First-principles data

crystal & case & functional & remark & ¹⁷O C_Q [MHz] & electric field gradient asymmetry parameter \\
\hline
amorphous InGaZnO4 of low density (4.75 g/cm³) & O atom (bonded to 2 Ga and 1 Zn; 2.68 Å from the defect) at interstitial H (charge +1; as a hydroxyl; nearest metals Zn at 2.5 Å, Ga at 2.6 Å, Zn at 2.6 Å, In at 2.6 Å and In at 2.8 Å) & r²SCAN & such values missed their lab check; a learned potential made the glass; the sign means little, as η is near 1 & 4.62 & 0.95 \\